Task: estimate the PET-OMat-S (machine-learned potential) result for La2Cu6Al (P-3m1).
Answer: largest normal-mode wavenumber at the simulation cell's Brillouin-zone center 252.4 cm^-1

Q: What does SevenNet-0 (machine-learned potential) give for CsRbNa2Cd2O4 (C2)?
A: The largest normal-mode wavenumber at the simulation cell's Brillouin-zone center is 424.3 cm^-1.

Task: estimate the PET-OMat-S (machine-learned potential) result for Sc2FeRu3C2P2 (Cm).
Answer: largest normal-mode wavenumber at the simulation cell's Brillouin-zone center 949.7 cm^-1 and mixing energy relative to ScFe2CP and ScRu2CP in the Cmcm structure 16.94 meV atom⁻¹

Q: What does MACE-MPA-0 (machine-learned potential) give for Ca2TiGeO6 (I4/m)?
A: The largest normal-mode wavenumber at the simulation cell's Brillouin-zone center is 785.3 cm^-1.

Task: estimate the MACE-MPA-0 (machine-learned potential) result for Mg2Ge2Se2STe3 (Cm).
Answer: largest normal-mode wavenumber at the simulation cell's Brillouin-zone center 267.1 cm^-1

Task: estimate the PBEsol result for Pt6AlIn (Fm-3m).
Answer: largest normal-mode wavenumber at the simulation cell's Brillouin-zone center 212.0 cm^-1, VRH Poisson's ratio 0.332, isotropic aggregate V_P 4.500 km/s, v_t (polycrystal) 2.257 km/s and Debye temperature (elastic) 303.9 K

Q: What does r2SCAN give for Sc3CoRh2Pt6 (C2/m) (remark: doubtful)?
A: The largest normal-mode wavenumber at the simulation cell's Brillouin-zone center is 260.4 cm^-1 and the mixing energy relative to ScRhPt2 and ScCoPt2 in the P4/mmm structure is -5.337 meV atom⁻¹.

Q: What does PET-OMAD-S (machine-learned potential) give for La12AgAu2Zn6Al3 (C2) (remark: doubtful: this method may have relaxed the cell to another structure than the given one)?
A: The largest normal-mode wavenumber at the simulation cell's Brillouin-zone center is 218.2 cm^-1 and the mixing energy relative to La4AgZn2Al and La4AuZn2Al in the C2/m structure is 0.035 meV atom⁻¹.

Task: estimate the SevenNet-l3i5 (machine-learned potential) result for Mn2Co3Ge (Cmmm).
Answer: largest normal-mode wavenumber at the simulation cell's Brillouin-zone center 281.5 cm^-1

Task: estimate the HSE06 result for NaLi2MoO3F3 (R3).
Answer: largest normal-mode wavenumber at the simulation cell's Brillouin-zone center 954.5 cm^-1 and mixing energy relative to Na3MoO3F3 and Li3MoO3F3 in the R3 structure -1.188 meV atom⁻¹

Q: What does SevenNet-0 (machine-learned potential) give for InAlSe2 (C2/m)?
A: The largest normal-mode wavenumber at the simulation cell's Brillouin-zone center is 394.9 cm^-1.

Q: What does MACE-MPA-0 (machine-learned potential) give for Cs4K3RbHg4Te4 (P222)?
A: The largest normal-mode wavenumber at the simulation cell's Brillouin-zone center is 120.0 cm^-1 and the mixing energy relative to CsRbHgTe and CsKHgTe in the P4222 structure is 2.224 meV atom⁻¹.

Task: estimate the SevenNet-0 (machine-learned potential) result for Cs2RuF2I3Br (Fmm2) (remark: doubtful: it relaxed to a cell whose proportions differ from the given one's by over 8%).
Answer: largest normal-mode wavenumber at the simulation cell's Brillouin-zone center 512.0 cm^-1 and mixing energy relative to Cs2RuF2Br4 and Cs2RuF2I4 in the I4/mmm structure -2.041 meV atom⁻¹

Task: estimate the PBEsol result for ThPbI2Br4 (Cc).
Answer: largest normal-mode wavenumber at the simulation cell's Brillouin-zone center 196.7 cm^-1, mixing energy relative to ThPbI6 and ThPbBr6 in the P-31c structure 2.343 meV atom⁻¹ and orientationally averaged effective hole mass (harmonic average) 0.643 m0

Task: estimate the PBEsol result for AgAuLiPO4 (I-4).
Answer: largest normal-mode wavenumber at the simulation cell's Brillouin-zone center 944.2 cm^-1

Q: What does PBEsol give for Ge5Sb3 (Pm-3m)?
A: The largest normal-mode wavenumber at the simulation cell's Brillouin-zone center is 159.1 cm^-1.

Task: estimate the PET-OMAD-S (machine-learned potential) result for Sn2CdPb2SeTe4 (Amm2).
Answer: largest normal-mode wavenumber at the simulation cell's Brillouin-zone center 145.3 cm^-1

Task: estimate the vdW-DF2 result for Si4Se3S (C2).
Answer: largest normal-mode wavenumber at the simulation cell's Brillouin-zone center 485.2 cm^-1 and mixing energy relative to SiS and SiSe in the C2/m structure 1.624 meV atom⁻¹

Q: What does PET-OMat-S (machine-learned potential) give for BaSrMgHgN (Pmmm)?
A: The largest normal-mode wavenumber at the simulation cell's Brillouin-zone center is 523.3 cm^-1.

Task: estimate the MACE-MPA-0+D3(BJ) (machine-learned potential) result for Hg2SnGeAs2P2 (C2).
Answer: largest normal-mode wavenumber at the simulation cell's Brillouin-zone center 332.0 cm^-1 and mixing energy relative to Hg2SnGeAs4 and Hg2SnGeP4 in the I-4 structure 5.287 meV atom⁻¹

Task: estimate the r2SCAN result for LaLu7Si8O28 (P1).
Answer: largest normal-mode wavenumber at the simulation cell's Brillouin-zone center 1064 cm^-1 and mixing energy relative to Lu2Si2O7 and La2Si2O7 in the P43212 structure 11.50 meV atom⁻¹

Task: estimate the PBEsol result for PbGe3STe2Se (Cm).
Answer: largest normal-mode wavenumber at the simulation cell's Brillouin-zone center 191.2 cm^-1

Q: What does PET-OMat-S (machine-learned potential) give for MgZnSSe (Pm)?
A: The largest normal-mode wavenumber at the simulation cell's Brillouin-zone center is 340.3 cm^-1 and the mixing energy relative to Zn2SSe and Mg2SSe in the Pmn21 structure is 12.42 meV atom⁻¹.